PBEsol run on SnO2(0001) slab (P3121), t_film = 8.3 Å finished: calculated VBM–CBM gap = 1.81 eV; vs lab value: bulk SnO2 (rutile, P42/mnm): band gap 3.6 eV (single crystal)
PBEsol run on Ga2O3, slab model of the (100) surface, ca. 12 Å thick finished: calculated VBM–CBM gap = 2.20 eV
HSE06@PBE run on Pb2BiSb3O6S6 (P1) finished: calculated VBM–CBM gap = 1.33 eV
HSE06@PBE run on zinc-blende CdSe(110) slab, t_film = 6.6 Å finished: calculated VBM–CBM gap = 2.23 eV; vs lab value: bulk CdSe (zincblende, F-43m): band gap 1.7 eV (300 K)